An In atom (bonded to 6 O; 3.60 Å from the defect) at an O vacancy (charge +2; the missing O was bonded to 3 In; nearest metals In at 2.2 Å, In at 2.3 Å, In at 2.3 Å, In at 3.6 Å and In at 3.6 Å) in amorphous indium gallium oxide with an atomic In:Ga ratio of 3:1 was studied in HSE06 on r2SCAN geometries (remark: such values missed their lab check, which had only other elements; a learned potential made the glass), where its ¹¹⁵In NMR quadrupolar coupling parameter C_Q equals 191 MHz. Within LAK on r2SCAN geometries, an In atom (bonded to 5 O at 2.02 to 2.31 Å) in amorphous 3:1:2 indium-gallium-zinc oxide (quenched sample no. 3, free of defects) (remark: such values missed their lab check, which had only other elements; a learned potential made the glass) is found to have a ¹¹⁵In NMR quadrupolar coupling parameter C_Q of -129 MHz. An In atom (bonded to 6 O at 2.09 to 2.36 Å) in InGaZnO4 quenched into the amorphous state at 270 K ps⁻¹ (quenched sample no. 7, free of defects) was studied in DFT (r2SCAN) (remark: such values missed their lab check, which had only other elements; a learned potential made the glass), where its ¹¹⁵In NMR quadrupolar coupling parameter C_Q equals 109 MHz and its EFG tensor asymmetry equals 0.64. Within HSE06 on r2SCAN geometries, an In atom (bonded to 5 O; 3.00 Å from the defect) at interstitial H (charge -1; as a hydroxyl; nearest metals In at 2.9 Å, In at 2.9 Å, In at 2.9 Å, In at 3.0 Å and In at 3.0 Å) in amorphous In2O3 (remark: such values missed their lab check, which had only other elements; a learned potential made the glass; it may ionize in a larger cell; metals trap two of the electrons, and in HSE06 such forms are almost never as stable as charge +1; includes a lasting rearrangement of the glass) is found to have a ¹¹⁵In NMR quadrupolar coupling parameter C_Q of 217 MHz. An In atom (bonded to 6 O at 2.07 to 2.31 Å) in amorphous In-Ga-Zn oxide (In:Ga:Zn = 4:1:1) (defect-free, quenched sample 1) was studied in r2SCAN with semicore states (remark: such values missed their lab check, which had only other elements; a learned potential made the glass), where its ¹¹⁵In NMR quadrupolar coupling parameter C_Q equals -214 MHz. Within LAK on r2SCAN geometries, an In atom (bonded to 4 O and 1 H; to 5 O without the defect; 1.97 Å from the defect) at an O vacancy holding one H (charge -1; as H on metal; the missing O was bonded to 3 In; nearest metals In at 1.6 Å, In at 2.1 Å, Ga at 3.1 Å, In at 3.5 Å and In at 3.6 Å) in amorphous indium gallium oxide with an atomic In:Ga ratio of 1:1 (remark: such values missed their lab check, which had only other elements; a learned potential made the glass; it may ionize in a larger cell; metals trap two of the electrons, and in HSE06 such forms are almost never as stable as charge +1) is found to have a ¹¹⁵In NMR quadrupolar coupling parameter C_Q of 280 MHz.